Simulation summary

At the r²SCAN+U level, FeMg₃O₄ (space group P2₁/m, no. 11) shows a per-atom electron population of the occupied Fe(3d) states of 6.2, a Fe 3d-band center vs. VBM (occupied states) of -3.82 eV, a per-atom electron population of the occupied O(2p) states of 5.5 and an O 2p-band center vs. VBM (occupied states) of -4.17 eV.
At the r²SCAN+rVV10 level, PaScCl₆ (space group C2/m, no. 12) shows a per-atom electron population of the occupied Cl(3p) states of 5.3 and a Cl 3p-band center vs. VBM (occupied states) of -5.32 eV.